compound  space group  system  method  remark  result
a Ga vacancy with added H near the interface of Al2O3 on GaN(0001)  -  3.4 Å into the GaN from interface 1, the Ga face, (0001), of GaN against Al2O3  TASK  one site in one model; one charge is only metastable; the defect moves or rebonds away from this site; includes a wider rearrangement of the stack; an unsure charge correction; the same calculation in HSE06 missed its lab check  E(+5/+4) − E_V, with E_V of GaN -0.80 eV
one CH4 molecule on free-standing monolayer 1H-MoS2, one-ring hole (three Mo plus three S columns)  -  chemisorbed  RPBE-D3(0) on r²SCAN+rVV10 geometries  one such state, which may not be the lowest  size of the largest atomic magnetic moment antiparallel to the main moment, integrated over its PAW sphere 0.28 Bohr magnetons; maximum atomic magnetic moment, absolute value integrated over the PAW sphere 0.28 Bohr magnetons
Zn-doped wurtzite BeO with Zn on 33.3% of cation sites  -  stress-free, one quasi-random Be32Zn16O48 cell, uniform polarization reversal through the layered hexagonal structure  PBEsol  not checked against measurements  ΔE_sw (switching barrier) 255.3 meV per formula unit; relative energy of the reversed state (initial state = 0, dopants not redistributed) 0.9 meV per formula unit
ZnF2(110)  -  ligand transfer F* + BBr3 → Br* + BFBr2, which hands Br to a top Zn atom (originally bonded to 5 F), 1.65 nm² cell  transition-state theory on ωB97M-V//r²SCAN+rVV10  r2SCAN+rVV10 missed its lab check on barriers; a higher saddle may lie on the way; a lower path may exist; the products lie above the transition state  log10 of the rate constant (s⁻¹) from the adsorbed state at 150 °C 9.4; log10 of the rate constant (s⁻¹) from the adsorbed state at 250 °C 10.2; log10 of the rate constant (s⁻¹) from the adsorbed state at 350 °C 10.7
elementary step SiF2I* → SiFI* + F* on the Si-terminated (210) surface of HfSi (cell with b < c < a)  -  -  rev-vdW-DF2  -  stretched F-Si bond length in the TS geometry (bond breaking) 2.52 Å; magnitude of the TS imaginary frequency with the slab atoms held fixed 118 cm-1; net Bader charge of the adsorbate at the transition state -0.95 e; zero-point energy correction to the forward activation energy -0.02 eV
amorphous ternary oxide containing gallium and zinc in a mole ratio of 1 to 2  -  Ga atom (neighbours O at 1.81, 1.82, 1.89 and 1.94 Å; nearest metal Zn at 2.86 Å; 3.39 Å from the defect) at an O vacancy holding one H (charge 0; as H on metal; the missing O was bonded to 2 Ga and 1 Zn; nearest metals Zn at 1.6 Å, Ga at 2.0 Å, Ga at 2.6 Å, Ga at 3.2 Å and Zn at 3.2 Å)  r2SCAN  a learned potential made the glass; it may ionize in a larger cell; this form is never the stable one in HSE06  N_s↑ − N_s↓ in the atom's PAW sphere 0.004 electrons; p-projected spin density integrated over the atomic PAW sphere 0.003 electrons; d spin density integrated over the atom's PAW sphere 0.001 electrons
Al7BN8  Cm  Al-site Re (Re(Al)), an ordered alloy, on the 4b site with 4 N neighbours at a mean 1.90 Å  DD-RSH-CAM  -  nearest-neighbor Re-N distance (charge state +4) 1.75 Å; off-centre displacement of the Re atom at charge +4 0.13 Å; nearest-neighbor Re-N distance (charge state +3) 1.79 Å; off-centre displacement of the Re atom at charge +3 0.14 Å; nearest-neighbor Re-N distance (charge state +2) 1.82 Å; off-centre displacement of the Re atom at charge +2 0.21 Å
Si-Si cleavage by HF2⁻(aq) in SiGe modeled as the SiF3-Si(SiH3)(GeH3)2 cluster  -  3 further explicit waters, etchant at 1 mol/L, associative path  PBE0-D3(BJ)/SMD//B3LYP-D4  this method missed its lab check  G(TS4) − G(separated reactants), Si-O forms, H transfer, 25 °C 28.1 kJ mol⁻¹; ΔG(INT4) vs. separated reactants, bond cleaved and new group bound to the center, 25 °C 20.4 kJ mol⁻¹; G(TS5) − G(separated reactants) at 25 °C for the step with 2 H transfers 31.9 kJ mol⁻¹; ΔG_PC relative to isolated reactants (T = 25 °C) -108.2 kJ mol⁻¹
InP  -  Mg–Be defect pair (Mg(In)–Be(In)), charge 0, Cs symmetry, local vibrational mode: the 9th highest of 11 found about its light atoms, mostly of atoms other than the defect's Be and Mg, in a phonon gap  r2SCAN  its lab check passed, but had no case like this; the defect has a further local mode, which wasn't calculated; further local modes may be missing  harmonic vibrational frequency 213 cm-1
a Ge dangling bond (backed by three Ge) near the interface of GeO2 on Ge(001)  -  0.9 Å into the Ge from interface 1, total charge 0, reaction: Ge-H + HCl → Ge-Cl + H2  r²SCAN + harmonic transition-state theory  one path at one site in one model; only H's modes are counted; no tunnelling; not checked against measurements  forward kinetic isotope effect, k_H/k_D, at 125 °C 2.2; forward kinetic isotope effect, k_H/k_D, at 400 °C 1.8; k_H/k_D for the reverse reaction at 125 °C 2.7; k_H/k_D for the reverse reaction at 400 °C 2.2
hydroxyl-covered monoclinic HfO2(-111) with OH densities of 2.3 nm⁻² (terminal) and 2.3 nm⁻² (bridging)  -  surface O atom (bonded to Hf, and to C of the adsorbate; 0.6 Å above the adsorbate-free surface's top heavy atom) beside intact adsorbed Cr(CO)6, coverage 0.76 per nm²  r²SCAN on r²SCAN+rVV10 geometries  a bond of the surface opens  O Bader charge (ground state) -1.24 e
aluminum vacancy near the interface of (0001)-oriented Al0.25Ga0.75N with Al2O3  -  3.4 Å into the Al0.25Ga0.75N from interface 1, the Ga face, (0001), of Al0.25Ga0.75N against Al2O3, at a site bonded to 4 N  HSE06  one site in one model; the defect moves or rebonds away from this site; a broken-symmetry spin state; this method missed its lab check  E(+3/+1) − E_V, with E_V of Al0.25Ga0.75N 0.82 eV; depth of the (+3/+1) level below the Al0.25Ga0.75N conduction band minimum 2.90 eV; (+3/+1) charge transition level above the VBM of amorphous Al2O3 1.03 eV; E_C − E_t (+3/+1, a-Al2O3) 4.40 eV